Simulation summary

Within one-shot HSE06 on r²SCAN+rVV10 orbitals and geometries, a free-standing (111) film of 2 cation layers cut from polar orthorhombic (Pca21) HfO2 (polar axis c, with 1 × (F⁻ added on the positive face and O replaced by F on the negative face) per 45 Å² cell) (remark: not checked against measurements; the k-mesh can miss a band edge) is found to have an electron affinity from the bulk CBM at the positive polar surface of 2.47 eV and an electron affinity (EA) based on the bulk conduction band edge, on the face with negative polarisation charge of 1.84 eV.
Within HSE06 on r²SCAN+rVV10 geometries, an unsupported 6-cation-layer (100) slab cleaved from ferroelectric o-ZrO<sub>2</sub> (Pca21) (polar axis c, at -3% biaxial strain, bare) (remark: not checked against measurements; the k-mesh can miss a band edge) is found to have a χ (bulk CBM, two-surface average) of 3.28 eV.
an m-Hf<sub>0.5</sub>Zr<sub>0.5</sub>O<sub>2</sub> (100) slab in vacuum (P21/c, 6 cation layers) (Hf and Zr in alternate planes, with 4 H2O taken up on each face per 27 Å² cell) was studied in r²SCAN+rVV10 (remark: not checked against measurements; some molecules are loosely bound and turn easily; sensitive to the arrangement of H; the k-mesh can miss a band edge), where its bulk-referenced EA on the higher-vacuum-level side of the slab equals 3.50 eV and its depth of the bulk conduction band minimum below vacuum on the lower-vacuum-level side equals 3.41 eV.
Within one-shot HSE06 on r²SCAN+rVV10 orbitals and geometries, a (10-10)-cut slab of B4 (wurtzite, P63mc) ZnO with 8 cationic layers and vacuum on both sides (bare) (remark: not checked against measurements; the k-mesh can miss a band edge) is found to have a χ (bulk CBM, two-surface average) of 4.74 eV.
a free-standing (110) film of 12 cation layers cut from zinc blende (F-43m) AlN (indexed on a 4.4 × 4.4 × 4.4 Å cell, bare) was studied in HSE06 on r²SCAN+rVV10 geometries (remark: not checked against measurements; the k-mesh can miss a band edge), where its χ (bulk CBM, two-surface average) equals 2.34 eV.
a free-standing (100) film of 3 cation layers cut from body-centred tetragonal (P42/mnm) GaN (indexed on a 5.5 × 5.5 × 3.2 Å cell, bare) was studied in r²SCAN+rVV10 (remark: not checked against measurements; the k-mesh can miss a band edge), where its χ (bulk CBM, two-surface average) equals 3.62 eV.
a free-standing (-201) nanosheet of β-Ga<sub>2</sub>O<sub>3</sub> (C2/m) containing 6 layers of cations (indexed on a 12.2 × 3.0 × 5.8 Å cell, at +2% biaxial strain, bare) was studied in one-shot HSE06 on r²SCAN+rVV10 orbitals and geometries (remark: not checked against measurements; the k-mesh can miss a band edge), where its χ (bulk CBM, two-surface average) equals 5.13 eV.
Within r²SCAN+rVV10, a free-standing (100) film of 10 cation layers cut from rutile (P42/mnm) SnO2 (bare) (remark: not checked against measurements; the k-mesh can miss a band edge) is found to have a χ (bulk CBM, two-surface average) of 6.59 eV.
an unsupported (001) thin film of I41/amd anatase TiO<sub>2</sub> with a thickness of 6 metal-atom layers (2×2 cell, with 2 × (O added as a peroxide) on each face per 57 Å² cell) was studied in r²SCAN+rVV10 (remark: not checked against measurements; the k-mesh can miss a band edge), where its χ (bulk CBM, two-surface average) equals 5.30 eV.
Within r²SCAN+rVV10, a free-standing (001) film of 6 cation layers cut from θ (C2/m) Al2O3 (indexed on a 11.8 × 2.9 × 5.6 Å cell, 2×1 cell, with 2 × (O replaced by NH) on each face per 34 Å² cell) (remark: not checked against measurements; sensitive to the arrangement of H; the k-mesh can miss a band edge) is found to have a χ (bulk CBM, two-surface average) of 1.32 eV.